Calculated properties

Zr3Sb in I-4; DFT (PBEsol); ħω_p (minimum over directions): 1.27 eV; free-carrier plasma frequency along the direction where it is highest: 1.42 eV; rms Fermi velocity: 1.42 10⁵ m/s; ρλ: 43.7 10⁻¹⁶ Ω m²; resistivity–mean free path product along the most favorable axis: 39.5 10⁻¹⁶ Ω m²; ρλ along the worst axis: 46.1 10⁻¹⁶ Ω m²
Y₂Ru₃Ga in R3̄m; r2SCAN meta-GGA; enthalpy of formation: -0.46 eV per atom
NaNbMoB₆ in R3m; r2SCAN meta-GGA; r2SCAN square-wire resistivity ρ (w = 8 nm, T = 300 K): 51.3 μΩ-cm
vacancy-ordered double perovskite Cs2TeBr6 in Fm-3m; r2SCAN+rVV10; mass per unit volume: 4.52 g/cc; ΔE vs. competing phases: -115 meV atom⁻¹; energy of cohesion: 2.69 eV per atom
Hf₃Mo₃GeAs₂ in P6̄2m; r2SCAN meta-GGA; calculated energy band gap: 0.00 eV
InSn₂I₅ in I4/mcm; r2SCAN+rVV10, averaged at 300 K; ⟨m_h*⟩: 0.72 m_e
CsZnSb in P6̄m2; r2SCAN+rVV10; enthalpy of formation: -0.51 eV per atom
LuPd2Sn in Fm-3m; r2SCAN meta-GGA; enthalpy of formation: -0.89 eV per atom
PbTiO₃ in Amm2; r2SCAN+rVV10; net magnetic moment μ: 0.00 μ_B/atom
Sc2SnTe in P-6m2; r2SCAN meta-GGA; minimum over directions of the r2SCAN phonon-limited resistivity ρ at 300 K: 27.39 μΩ-cm; ratio of the largest to the smallest principal resistivity calculated with r2SCAN: 1.82; electrical resistivity due to phonon scattering at 77 K, calculated with Ziman's formula and the r2SCAN functional: 4.46 μΩ-cm; r2SCAN relative temperature coefficient of the electron-phonon resistivity, d(ln ρ)/dT, at 300 K: 0.37 % per K; Drude momentum relaxation time at T = 300 K calculated with r²SCAN: 26.4 fs; r2SCAN plasma frequency: 2.40 eV
LaBiO₂Se in I4mm; r2SCAN+rVV10; net magnetic moment μ: 0.00 μ_B/atom
Sn₃(BO₃)₂ in R3̄c; DD-r2SCANH with spin-orbit coupling; calculated energy band gap: 3.96 eV